DFT-r2SCAN run on low-density a-InGaZnO4 model with ρ = 4.75 g·cm⁻³, In atom (neighbours O at 2.06, 2.09, 2.18, 2.20 and 2.23 Å; nearest metal Zn at 2.95 Å; 6.76 Å from the defect) at an O vacancy with one H 3.1 Å away (charge 0; as H on metal; the missing O was bonded to 1 In, 1 Ga and 1 Zn; the metals nearest to the vacant site are In at 1.7 Å, Zn at 2.2 Å, Zn at 3.2 Å, In at 3.4 Å and Ga at 3.4 Å) (remark: a learned potential made the glass; this form is never the stable one in HSE06) finished: net s spin on the atom (in its PAW sphere) = 0.001 electrons, net p spin on the atom (in its PAW sphere) = 0.000 electrons, net d spin on the atom (in its PAW sphere) = 0.000 electrons